DFT results

formula, system, theory, remark, stable charge across the gap of Si0.75Ge0.25 [e]
B on Si's site near the interface of pseudomorphic Si0.75Ge0.25 on Si(001), "2.0 Å into the Si from interface 1, at a site bonded to 4 Si", TASK, one site in one model; shallow levels aren't counted, -1
SiO2 layer on Si0.75Ge0.25(110) strained to match silicon in-plane, "Si dangling bond (backed by three Si, a centre of the Pb family) with added Cl near the interface, 1.0 Å into the Si0.75Ge0.25 from interface 1", HISS, one site in one model; shallow levels aren't counted; a lower structure may be missing, 0.00
B_Si–H near the interface of HfO2/SiO2 on Si0.75Ge0.25(001) biaxially strained to Si, "7.3 Å into the Si0.75Ge0.25 from interface 1, the upper (001) face of Si0.75Ge0.25 against SiO2", HSE, one site in one model; shallow levels aren't counted, 0.00